First-principles data

aqueous-phase scission of the silicon–germanium bond in Si(GeH<sub>3</sub>)F<sub>2</sub>-GeH<sub>3</sub> (a molecular model for SiGe) by HF, microsolvated by 3 extra waters, 1 mol/L etchant, associative route, not the most favorable path found / LC-ωPBE-D3(BJ)/SMD//B3LYP-D4 (remark: this method missed its lab check; ωB97M-V's barriers for Ge and SiGe are far above those from measured etch rates) / activation free energy at 25 °C (largest rise from the reactants or any earlier minimum) 83.5 kJ/mol